{"formula": "V2O3F", "sg": "P4/m", "xc": "r²SCAN+U", "calculated band gap [eV]": 0.55}
{"formula": "monoclinic WO3", "sg": "P21/c", "xc": "HSE06 hybrid DFT", "calculated band gap [eV]": 2.93, "experiment": "band gap 2.6 eV"}
{"formula": "TiO2-OI", "sg": "Pbca", "xc": "HSE06+D3", "calculated band gap [eV]": 3.72, "experiment": "band gap 3.0 eV (brookite)"}
{"formula": "InAl4Bi2Sb3", "sg": "I-4m2", "xc": "HSE06+D3", "calculated band gap [eV]": 1.16}
{"formula": "ZnSnN2", "sg": "P-4m2", "xc": "r²SCAN+rVV10", "calculated band gap [eV]": 0.30}
{"formula": "Rb3MoN3", "sg": "C2/m", "xc": "HSE06 hybrid DFT", "calculated band gap [eV]": 2.38}
{"formula": "RbAu", "sg": "F-43m", "xc": "HSE06 hybrid DFT", "calculated band gap [eV]": 3.37}
{"formula": "Y2W3O12", "sg": "P-1", "xc": "r2SCAN meta-GGA", "calculated band gap [eV]": 4.04}
{"formula": "Ca2Ru2O7", "sg": "Ima2", "xc": "r2SCAN meta-GGA", "calculated band gap [eV]": 0.50}
{"formula": "GaAl3Te6", "sg": "P1", "xc": "HSE06 hybrid DFT", "calculated band gap [eV]": 1.30}
{"formula": "Mg2Zn3(Br3)2(OH)8", "sg": "P-1", "xc": "HSE06 hybrid DFT", "calculated band gap [eV]": 2.36}
{"formula": "CdIn2PbP4", "sg": "I-4", "xc": "HSE06 hybrid DFT", "calculated band gap [eV]": 0.54}
{"formula": "GaSBr", "sg": "P3m1", "xc": "HSE06+D3", "calculated band gap [eV]": 2.62}
{"formula": "Ag3Sn", "sg": "P6_3/mmc", "xc": "r2SCAN meta-GGA", "calculated band gap [eV]": 0.00, "experiment": "Ag3Sn (Pmmn): band gap 0 eV (a metal, no gap)"}
{"formula": "Ca3Ta2Nb4O12", "sg": "Pmm2", "xc": "DFT (PBEsol)", "calculated band gap [eV]": 1.22}
{"formula": "ErHf3Ru4", "sg": "Im-3m", "xc": "r2SCAN meta-GGA", "remark": "4f levels left out", "calculated band gap [eV]": 0.00}
{"formula": "ZrTc2", "sg": "P6_3/mmc", "xc": "r2SCAN meta-GGA", "calculated band gap [eV]": 0.00, "experiment": "band gap 0 eV (C14, a metal, no gap)"}
{"formula": "Co3IrO6", "sg": "R3", "xc": "HSE06 hybrid DFT", "calculated band gap [eV]": 2.03}
{"formula": "Rb3Ba4AgHf2Zr2Nb4O24", "sg": "Cmm2", "xc": "r2SCAN meta-GGA", "calculated band gap [eV]": 2.86}
{"formula": "BiCu2O4", "sg": "C2/c", "xc": "r²SCAN+U", "calculated band gap [eV]": 0.48}
{"formula": "Li2In3Si2As", "sg": "Imm2", "xc": "HSE06 hybrid DFT", "calculated band gap [eV]": 0.77}
{"formula": "MoRe2B6", "sg": "P6_3/mmc", "xc": "HSE06 hybrid DFT", "calculated band gap [eV]": 0.00}
{"formula": "Ti6Ta2O", "sg": "I4/mmm", "xc": "r2SCAN meta-GGA", "calculated band gap [eV]": 0.00}
{"formula": "Ca2CrHf4V2Si3O24", "sg": "C2", "xc": "HSE06 hybrid DFT", "calculated band gap [eV]": 2.91}
{"formula": "K2ThCl6", "sg": "P-62m", "xc": "HSE06 hybrid DFT", "calculated band gap [eV]": 5.27}
{"formula": "K4Ga3AlO8", "sg": "Pca21", "xc": "HSE06 hybrid DFT", "calculated band gap [eV]": 5.17}
{"formula": "Sr4HfSb4", "sg": "P-43n", "xc": "r²SCAN+rVV10", "calculated band gap [eV]": 1.53}
{"formula": "RuN3F2", "sg": "P-1", "case": "start: r²SCAN", "xc": "GW (G0W0 from r²SCAN)", "calculated band gap [eV]": 4.40}
{"formula": "Li7I8", "sg": "C2", "xc": "r²SCAN+D4", "calculated band gap [eV]": 2.17}
{"formula": "CdZnSbAs", "sg": "P2_12_12_1", "xc": "r2SCAN meta-GGA", "calculated band gap [eV]": 0.53}
{"formula": "CuVF5", "sg": "C2/c", "xc": "HSE06 hybrid DFT", "calculated band gap [eV]": 2.37}
{"formula": "NbMo2", "sg": "I4/mmm", "xc": "r2SCAN meta-GGA", "calculated band gap [eV]": 0.00}